Calculations on RbBa2MnCl8 (rubidium barium manganese chloride) in #2 with r2SCAN+U+rVV10 yield a V_zz at the Rb nucleus of -3.99 ×10²¹ V/m², an EFG asymmetry parameter η at the Rb site of 0.85, a magnitude of e²qQ/h at the Rb site of 12.9 MHz, a highest zero-field quadrupole resonance frequency of the Rb nuclei of 7.16 MHz, a V_zz at the Ba nucleus of -7.33 ×10²¹ V/m² and an EFG asymmetry parameter η at the Ba site of 0.74.
With DFT (r2SCAN), we obtain for PtAuSn4 intermetallic in #123 a V_zz at the Sn nucleus of 5.34 ×10²¹ V/m² and an EFG asymmetry parameter η at the Sn site of 0.83.
Calculations on K4W2O6S2·3H2O in #15 with DFT (r2SCAN) yield a V_zz at the W nucleus of -10.6 ×10²¹ V/m², an EFG asymmetry parameter η at the W site of 0.82, a V_zz at the S nucleus of 4.18 ×10²¹ V/m², an EFG asymmetry parameter η at the S site of 0.21, a magnitude of e²qQ/h at the S site of 7.01 MHz and a highest zero-field quadrupole resonance frequency of the S nuclei of 3.53 MHz.
Calculations on Zr3SbSe8 in R-3m with r2SCAN+rVV10 yield a V_zz at the Zr nucleus of -1.23 ×10²¹ V/m², an EFG asymmetry parameter η at the Zr site of 0.53, a magnitude of e²qQ/h at the Zr site of 5.24 MHz, a highest zero-field quadrupole resonance frequency of the Zr nuclei of 1.50 MHz, a V_zz at the Sb nucleus of -4.80 ×10²¹ V/m² and an EFG asymmetry parameter η at the Sb site of 0.01.